formula & symmetry & system & theory & remark & result \\
\hline
CdZn2STe2 & C222 & - & DFT-r2SCAN & - & E$_f$ -0.5 eV/atom \\
SrHfV$_2$O$_8$ (strontium hafnium vanadium oxide) & C2/m & -0.75% [001] uniaxial strain & DFT-r2SCAN & - & d$_{max}$ from O to its first coordination shell 1.753 Å; average Poisson strain 0.218 % \\
YAlO2S & P4mm & - & DFT-HSE06 & - & computed band gap 4.7 eV \\
intermetallic PtAu & R-3m & - & DFT-r2SCAN & - & average DOS within approximately ±0.2 eV of the Fermi level 0.528 states/eV per atom; average electron speed at the Fermi level 7.045 10⁵ m/s \\
intermetallic RuAl$_2$ & Fm-3m & - & DFT-HSE06 & - & E$_f$ -0.4 eV/atom \\
ordered Mg$_{0.5}$Hg$_{0.5}$Se & Pmn2$_1$ & - & DFT-r2SCAN & - & V/N 26 Å³ per atom \\
ZnBiBr (zinc bismuth bromide) & Cmcm & fixed ZnBiI cell & r2SCAN+D3(BJ) & - & lowest optical-branch frequency at the BZ center (negative for an imaginary mode) 20.12 1/cm \\
intermetallic TaRh & P4/mmm & - & DFT-HSE06 & - & elastic modulus C$_{13}$ 188.9 GPa; elastic modulus C$_{33}$ 447.4 GPa; elastic modulus C$_{44}$ 115.2 GPa; Poisson's ratio (Hill) 0.345; longitudinal sound velocity v$_l$ (polycrystalline) 5.027 km/s; polycrystalline shear wave velocity 2.448 km/s \\
CuAlGaS$_3$Br & Cm & +4.5% shear deformation between [001] and [010] & DFT-r2SCAN & - & lowest optical-branch frequency at the BZ center (negative for an imaginary mode) 53.96 1/cm; average ε$_∞$ 5.385; static refractive index n(0) averaged over directions 2.321 \\
ordered SrCaMgAs$_{0.5}$P$_{1.5}$ & Cm & +2.25% shear deformation between [001] and [010] & DFT-HSE06 & - & computed band gap 1.8 eV \\
Ag$_2$ZnSiSe$_4$ & I-4 & - & DFT-HSE06 & - & V/N 24 Å³ per atom \\
ordered ZrS$_{1.5}$Te$_{0.5}$ & Pmn2$_1$ & - & OFR2 & doubtful: it includes the strain energy of another functional's geometry & E$_f$ -1.5 eV/atom \\